Computed values

## rhombohedral Nb5Al2C3 (R-3m, #166)
DFT-r2SCAN results
resistivity at 300 K with current parallel to a: 21 μΩ cm
resistivity ρ_c at T = 300 K: 190 μΩ cm

## PtAuAl4 (P4/mmm)
DFT-r2SCAN results
resistivity at 300 K with current parallel to a: 6.7 μΩ cm
resistivity ρ_c at T = 300 K: 7.3 μΩ cm

## tetragonal LaCr4Al8 (I4/mmm, #139)
DFT-PBEsol results
resistivity at 300 K with current parallel to a: 65 μΩ cm
resistivity ρ_c at T = 300 K: 260 μΩ cm

## orthorhombic Ca2Cu5Al5 (Pmmm, #47)
DFT-r2SCAN results
resistivity at 300 K with current parallel to a: 10 μΩ cm
ρ_b(300 K): 16 μΩ cm
resistivity ρ_c at T = 300 K: 15 μΩ cm